Computed values

amorphous Ti40Al35C25 was studied in r2SCAN meta-GGA (remark: a learned potential made the glass; not converged), where its thermoelectric power at 300 K equals 2.2 μV K⁻¹.
Within r2SCAN meta-GGA, amorphous Ni42W35B15P8 (remark: a learned potential made the glass; not converged) is found to have a thermoelectric power at 300 K of 1.5 μV K⁻¹.